First-principles data

clean (110) surface of RuAl, surface Al atom (bonded to 6 Ru and 3 Al, and to 2 C of the adsorbate; 0.3 Å below the adsorbate-free surface's top heavy atom) beside reacted thiophene (rearranged), adsorbate coverage of 1.00 per nm² / r2SCAN ΔSCF on r2SCAN+rVV10 geometries (remark: its lab check passed, but had no case like this; its calibration, in a metal, may not carry over; other products may be lower) / Al 2p3/2 BE (vs. EF, one-point calibration to experiment) 71.99 eV
O2 on non-crystalline SiO2 with 2.1 O–SiMe3 and 2.1 OH per nm², coverage 0.69 per nm², reacted: CH3O2 (with CH3 from the surface, on Si) / rev-vdW-DF2//r2SCAN+rVV10 (remark: not checked against measurements; one small patch, and a learned potential made the glass; the surface is metastable, as it has a lower form; other products may be lower) / adsorption energy with surface reaction, referenced to the gas-phase molecule (exothermic negative) -1.84 eV
amorphous In-Ga-Zn oxide (In:Ga:Zn = 2:1:1), H atom (of a hydroxyl; nearest O at 1.012 and 1.56 Å; its O has Ga at 1.89 Å (which has 4 O), Zn at 2.17 Å (5 O), In at 2.19 Å (5 O)) at interstitial H (charge +1; as a hydroxyl; nearest metals Ga at 2.5 Å, In at 2.6 Å, In at 2.6 Å, Zn at 2.8 Å and In at 2.9 Å) / LAK on r2SCAN geometries (remark: such values missed their lab check, which had only other elements; a learned potential made the glass) / C_Q(²H) 0.157 MHz / EFG tensor asymmetry 0.05
low-density a-InGaZnO4 (ρ = 5.24 g/cm³), Ga atom (bonded to 4 O; 2.77 Å from the defect) at an O vacancy holding one H (charge -1; as H on metal; the missing O was bonded to 2 Ga and 1 Zn; nearest metals Ga at 1.8 Å, Zn at 2.0 Å, Ga at 2.8 Å, Zn at 3.1 Å and Zn at 3.6 Å) / r²SCAN (remark: such values missed their lab check; a learned potential made the glass; it may ionize in a larger cell; metals trap two of the electrons, and in HSE06 such forms are almost never as stable as charge +1) / ⁷¹Ga C_Q 30.8 MHz / EFG tensor asymmetry 0.74
fourth intermediate in the aqueous cleavage of the Si-N bond of Si(NH2)2(OH)-N(SiH3)2 (a cluster model of silicon nitride) by acid hydrolysis with H3O⁺, 3 further explicit waters, etchant at 1 mol/L, associative path; at this point: adduct / B3LYP-D4/C-PCM / d(Si–N) for the bond to the leaving group 2.023 Å
extra Ru atom in porous OSG (SiCOH) with CH3:Si = 2:3, charge: 0, configurational average over supercells / HSE06 on r2SCAN geometries (remark: not checked against measurements; the glass is a bond-switching model; charge or spin leaves the guest in some cells; an electronic state is unsure; a lower path may be missing; a saddle is unconfirmed) / diffusion barrier for 10 Å of travel starting at the global-minimum site 3.86 eV
reaction (Cp)* → CHCHCHCHCH* on Si-terminated hexagonal MoSi2(10-11) / harmonic transition-state theory on optB88-vdW//rev-vdW-DF2 (remark: the same calculation in rev-vdW-DF2 missed its lab check on barriers) / log10(kf/s⁻¹) at 200 °C 1.2 / log10(kf/s⁻¹) at 300 °C 3.1 / log10(kf/s⁻¹) at 400 °C 4.4 / log10(k_rev/s⁻¹) at 300 °C -1.4
gaseous GaCl2(NH2), name: amidodichlorogallium / ωB97M-V without VV10//ωB97X-D3(BJ) / total dipole moment 2.50 D